Computed values

* RhSi (rhodium monosilicide) in Pnma, phosphorus interstitial, another low-energy configuration, substitutional P on the Si sublattice with the ejected Si left off-lattice, P with 6 Rh and 1 Si neighbors and 0.21 Å from the closest Si site of the perfect crystal: DFT-r2SCAN d_min(P-Rh) 2.33 angstrom, d_min(P-Si) 2.43 angstrom